Calculated properties

When an O atom (bonded to 2 In and 2 Ga; to 2 In and 1 Ga without the defect; 3.16 Å from the defect) at an O vacancy holding two H (charge +2; as one H on metal and a hydroxyl; the missing O was bonded to 3 Ga; nearest metals Ga at 1.8 Å, Ga at 2.4 Å, Ga at 2.8 Å, Ga at 2.9 Å and Ga at 3.1 Å) in amorphous In-Ga-Zn-O (In:Ga:Zn = 1:4:1) is calculated with HSE06 on r2SCAN geometries (remark: such values missed their lab check; a learned potential made the glass), the quadrupole coupling C_Q of ¹⁷O is 4.48 MHz.
When yttrium substituting for hafnium in ordered Hf₀.₅Zr₀.₅O₂ [Pc, #7] (polar orthorhombic phase, Hf and Zr in alternate (001) planes, charge -1, atom: Hf with 7 O at 2.00 to 2.27 Å, 3.8 Å from the defect) is calculated with HSE06 ΔSCF on r2SCAN geometries (remark: such values missed their lab check, which had only other elements; the frozen core may make Hf's shifts 10 to 20% too large), the core-level Hf 4f binding-energy shift (relative to the perfect crystal) is -0.22 eV.
We ran PBE0-D3(BJ) on r2SCAN+rVV10 geometries on the reaction Si-H + HF → Si-F + H2 of one molecule with one Si-H bond in Si₄₀C₄₄H₆₀ model of a-SiC:H at 42 at% H (single representative site, d(Si–H) = 1.49 Å, attacked Si coordination: 2 H + 2 C, leaving H coordination: 1 Si) (remark: barely checked against measurements; the glass is a bond-switching model; probably about 0.2 eV too low, to judge by coupled cluster on molecules) and found that its transition-state energy (relative to the free gas and the empty glass) is 1.44 eV and its activation barrier (from the molecule's lowest state beside the bond) is 1.76 eV.
When HBr adsorbed on an amorphous Al₂O₃ surface carrying 7.2 F per nm² (molecular adsorbate, areal density 0.90 nm⁻²) is calculated with r2SCAN+rVV10 (remark: one small patch, and a learned potential made the glass; the surface is metastable, as it has a lower form; a bond of the surface opens), the net Bader charge on the adsorbate is 0.01 e and the vacuum level shift on adsorption is -0.04 eV.
We ran r2SCAN on an In atom (bonded to 5 O; 3.57 Å from the defect) at an O vacancy holding one H (charge -1; as H on metal; the missing O was bonded to 1 In, 1 Ga and 1 Zn; nearest metals Zn at 1.6 Å, Ga at 2.1 Å, In at 2.7 Å, In at 3.6 Å and In at 3.7 Å) in reduced-density amorphous InGaZnO₄ (ρ = 5.24 g cm⁻³) (remark: not checked against measurements; a learned potential made the glass; metals trap two of the electrons, and in HSE06 such forms are almost never as stable as charge +1; includes a lasting rearrangement of the glass; without the cell's charged background, about 0.2 eV higher per unit of positive charge; with the core hole its sign may differ) and found that its initial-state In 1s binding-energy shift (relative to its element's mean in the defect-free film) is 0.06 eV and its initial-state In 1s binding-energy shift (relative to the same atom without the defect) is -0.14 eV.
When N on O's site in bixbyite In2O3 [Ia-3] (charge +3, 2 unpaired electrons, N relaxed off the site) is calculated with PBEsol (remark: rough, as an atom is too loosely held to be harmonic), the stretching force constant between N and O (the nearest O among the neighbors of N and of its starting site) is 48.2 eV/Å², the stretching force constant between N and In (the nearest In among the neighbors of N and of its starting site) is 4.2 eV/Å², the stretching force constant between N and In (the 2nd nearest In among the neighbors of N and of its starting site) is 0.2 eV/Å², the stretching force constant between N and In (the 3rd nearest In among the neighbors of N and of its starting site) is 0.1 eV/Å² and the stretching force constant between N and In (the 4th nearest In among the neighbors of N and of its starting site) is 0.0 eV/Å².
We ran RPBE ΔSCF on r2SCAN+rVV10 geometries on a C atom (bonded to 3 H and N; one of 3 alike) of intact adsorbed NMe3 on bare Ru(0001) slab (adsorbate coverage of 0.99 per nm²) (remark: not checked against measurements) and found that its core-level C 1s binding-energy shift (relative to C bonded to 3 H and N in gaseous NMe3, after adding the adsorbate-free surface's work function) is -0.86 eV.
When c-C(CH₂CH₃)(SiI₃)CHCHCHCH on NiSi(111) with mixed Ni/Si termination is calculated with rev-vdW-DF2 (remark: this method missed its lab check), the adsorption energy (negative if bound) is -1.88 eV and the formation energy (against CH4(g), SiH4(g), HI(g) and H2(g)) is 3.13 eV.
We ran optB88-vdW//r2SCAN+rVV10 on (2,4-dimethylpentadienyl)(ethylcyclopentadienyl)ruthenium adsorbed on methylated a-SiO₂ representing SiOCH, with surface densities of 2.8 nm⁻² for Si-CH₃ and 1.4 nm⁻² for OH (lateral cell area: 1.45 nm²) (remark: not checked against measurements; one patch of a glass that a learned potential made; the slab may have a lower form) and found that its molecular adsorption energy (negative if bound) is -1.19 eV.
We ran HSE06 ΔSCF on an added F atom (bonded to 1 Si at 1.63 Å and 1 Al at 2.02 Å with an angle of 121°; 0.3 Å into the amorphous Al2O3 from the interface) at an O vacancy with added F (charge +1; 0.3 Å into the amorphous Al2O3 from the interface) in a stack of a-Al₂O₃ on a-SiO₂ (remark: atoms' shifts narrowly missed their lab check; one small model of the interface; includes a wider rearrangement of the stack) and found that its core-level F 1s binding energy (from the valence band maximum of amorphous Al2O3, calibrated to one measured line) is 685.58 eV.
When the recoil ejection of Cl from the surface of initially bare Si(100), with buckled dimers (p(2×2)), then modified (added HCl: 1.7 per nm²) (kick along the outward normal to the Cl atom, which has 1 Cl-Si bond to the surface and is outermost, 1.18 nm² cell at 0 K) is calculated with r2SCAN+rVV10 on r2SCAN geometries (remark: the same calculation in r2SCAN missed its lab check on differences between elements' cohesive energies), the frozen-atom removal energy (to take neutral Cl far away with every atom frozen) is 4.21 eV.
When Si-terminated hexagonal MoSi₂(101̄1) with adsorbed H₂O is calculated with r2SCAN+rVV10//rev-vdW-DF2 (remark: the same calculation in rev-vdW-DF2 missed its lab check), the adsorption energy (negative if bound) is -0.52 eV.
We ran ωB97M-V//ωB97X-D3(BJ) on gaseous Sn(SMe)4 (name: tetrakis(methanethiolato)tin) and found that its S 3p share of the extra electron's orbital in the relaxed anion is 49 %, its Sn 5s share of the extra electron's orbital in the relaxed anion is 23 %, its Sn 5p share of the extra electron's orbital in the relaxed anion is 21 % and its root-mean-square radius of the extra electron's orbital in the relaxed anion is 2.5 Å.
We ran r2SCAN+rVV10 on Sb adatom on a free-standing 1H-WSe₂ monolayer containing a single top-layer Se vacancy (relaxed adsorption geometry, approach from above) (remark: this method missed its lab check) and found that its height above the sheet's mid-plane is 2.01 Å.
When HfO₂ (polar orthorhombic Pca2₁) doped with Sc on 6.25% of the cation sublattice and charge-balanced by vacancies on 1.56% of O sites ((111) film, -3% biaxial strain, Hf₃₀Sc₂O₆₃ SQS cell, single domain, axis 1 = long axis, axis 3 ∥ P (fluorite reference)) is calculated with r2SCAN+rVV10 (remark: not checked against measurements), the piezoelectric constant d33,f of a clamped film (along its normal) is -2.91 pm/V.
When NaAuSn [Pnma] (r2SCAN structure, axes b < a < c) is calculated with HSE06 + Boltzmann transport with a constant mean free path (remark: not checked against measurements), the transverse orbital magnetoresistance Δρ/ρ (averaged over three axes, with field times mean free path at 100 T nm) is 1.3 %, the transverse orbital magnetoresistance Δρ/ρ (averaged over three axes, with field times mean free path at 1000 T nm) is 37 %, the longitudinal orbital magnetoresistance Δρ/ρ (averaged over three axes, with field times mean free path at 100 T nm) is 0.60 % and the longitudinal orbital magnetoresistance Δρ/ρ (averaged over three axes, with field times mean free path at 1000 T nm) is 11 %.
We ran r2SCAN-D4//ωB97X-D3(BJ) on SbBr₂⁺ formation from gas-phase SbClBr₂ (e⁻ + SbClBr₂ → SbBr₂⁺ + Cl + 2e⁻) (remark: not checked against measurements) and found that its thermochemical threshold energy at 0 K is 11.41 eV.
We ran r2SCAN+rVV10 on MgCp2 adsorbed on bare Ge(100), with buckled dimers (p(2×2)) (molecular adsorbate, areal density 0.78 nm⁻²) (remark: this method missed its lab check; partly dissociated, with a bond stretched by over 18%) and found that its adsorption energy (negative if bound) is -1.37 eV.
When a vacancy of Hf next to a vacancy of O in HfO2 [Pca21] (charge -1, spin 1/2, on the O site with 3 Hf at a mean 2.10 Å, about C1 symmetry, nucleus: Hf with 7 O at 2.03 to 2.25 Å, 2.08 Å from the atom with the most spin) is calculated with HSE06 (remark: this charge is never the stable one; the electron may be partly the host's own), the net spin on the atom (in its Voronoi cell) is -0.014 electrons, the net s spin on the atom (in its PAW sphere) is -0.001 electrons, the net p spin on the atom (in its PAW sphere) is -0.001 electrons and the net d spin on the atom (in its PAW sphere) is -0.014 electrons.
We ran r2SCAN+rVV10 on wurtzite AlN with Mg on 25% of the cation sites and Ta on 12.5% of the cation sites ((0001) film at +2% biaxial strain, one quasi-random Al30Mg12Ta6N48 cell, single domain) (remark: not checked against measurements) and found that its elastic constant C11 is 286 GPa, its elastic constant C12 is 113 GPa, its elastic constant C13 is 113 GPa, its elastic constant C33 is 171 GPa and its elastic constant C44 is 106 GPa.
We ran optB88-vdW//rev-vdW-DF2 on the splitting of an adsorbed C₂H₄ molecule into 2 CH₂ adspecies on Cu(111) (remark: not checked against measurements) and found that its reaction energy (each species adsorbed separately) is 1.81 eV.
We ran DD-PBE0 on r2SCAN+rVV10 geometries on tin-alloyed rutile TiO₂ containing 6 Sn in place of Ti per 8 formula units (single quasirandom supercell with Cm symmetry at zero stress) (remark: not checked against measurements) and found that its computed band gap is 4.0 eV.
We ran ωB97M-V//ωB97X-D3(BJ) on the gas-phase dissociative electron attachment e⁻ + Re(OH)4 → Re(OH)3 + OH⁻ (remark: not checked against measurements) and found that its thermochemical threshold energy at 0 K is 1.67 eV.
When MoCl5 adsorbed on a full inhibitor layer of 1-hexyne (bound by BuCCH → C6H9* + ½ H2; 5.9 per nm²) on Mo(110) (clean surface) (lateral cell area: 1.54 nm²) is calculated with transition-state theory on rev-vdW-DF2//r2SCAN+rVV10 (remark: not checked against measurements; the adsorbed precursor is ionized, so this holds only at about one per cell; with estimated vibrations), the Arrhenius activation energy of molecular desorption (400 °C) is 0.77 eV, the log10 of the rate constant of molecular desorption in s⁻¹ (250 °C) is 9.4, the log10 of the rate constant of molecular desorption in s⁻¹ (400 °C) is 11.1 and the log10 of the rate constant of molecular desorption in s⁻¹ (550 °C) is 12.1.
When H2O adsorbed on a full inhibitor layer of butanethiol (bound by BuSH → C4H9* + S* + ½ H2; 2.7 per nm²) on bare W(110) (1.48 nm² cell) is calculated with RPBE//r2SCAN+rVV10 (remark: r2SCAN+rVV10 missed its lab check on layers' densities and losses; includes a rearrangement of the surface), the molecular adsorption energy (negative if bound) is -0.09 eV.
When the reaction C4H10O3P* + H2 → BuPO3H2 + H* at a full inhibitor layer of butylphosphonic acid (bound by BuPO3H2 + OH* → PC4H10O3* + H2O; 5.6 per nm²) on Cu native-oxide surrogate, Cu₂O(100) with 5.6 bridging OH per square nanometer (lateral cell area: 1.43 nm²) is calculated with r2SCAN+rVV10 (remark: this method missed its lab check on layers' densities and losses; a higher saddle may lie on the way; a lower path may exist), the transition-state energy (relative to the separated reactants) is 1.52 eV and the largest barrier from a minimum on the path itself is 0.75 eV.
When gaseous SiHBrI (name: bromoiodosilyl radical) is calculated with binary-encounter-Bethe (BEB) theory on Hartree-Fock orbitals with an ωB97M-V threshold (remark: not checked against measurements), the electron-impact ionization rate coefficient (Maxwellian electrons, kT = 2 eV) is 5.9e-16 m³/s, the electron-impact ionization rate coefficient (Maxwellian electrons, kT = 3 eV) is 4.2e-15 m³/s, the electron-impact ionization rate coefficient (Maxwellian electrons, kT = 5 eV) is 2.4e-14 m³/s and the electron-impact ionization rate coefficient (Maxwellian electrons, kT = 10 eV) is 1.1e-13 m³/s.
We ran ωB97M(2)//PBE0-D3(BJ) on the gas-phase reaction BH3(AsH3) → BH3 + AsH3 (remark: this method missed its lab check) and found that its bond dissociation enthalpy at 298 K is 65.0 kJ/mol.
When AlH₃F* on Al/Ir-terminated IrAl(110) is calculated with rev-vdW-DF2, the net Bader charge on the adsorbate is 0.10 e, the work function change on adsorption (one adsorbate per 1.02 nm²) is 0.00 eV and the highest harmonic wavenumber of the adsorbate is 1945 cm-1.
When gaseous SnMe(SiH3) (name: methyl(silyl)tin) is calculated with binary-encounter-Bethe (BEB) theory on Hartree-Fock orbitals with an ωB97M-V threshold (remark: not checked against measurements), the peak total electron-impact ionization cross section is 12.4 Å² and the electron energy at the peak of the ionization cross section is 56 eV.
We ran B2GP-PLYP-D3(BJ)//ωB97X-D3(BJ) on RuO(OH)₂ → Ru(OH)₂ + O (gas phase) (remark: not checked against measurements; a ground state's spin is unsure) and found that its bond dissociation energy at 0 K is 4.91 eV.
When the conversion of [Ge(H₃SiO₄)(OH)₃] to [Ge(H₃SiO₄)₂(OH)₂] in water with uptake of H₄SiO₄ and release of H₂O (ligand, in any protonation state: silicate) is calculated with r2SCAN-D4/SMD//B3LYP-D4 with 12 explicit outer waters (remark: not checked against measurements, and ωB97M-V/SMD's mean absolute error on binding constants is 1.8 log units), the log10 of the equilibrium constant at 25 °C is -2.8.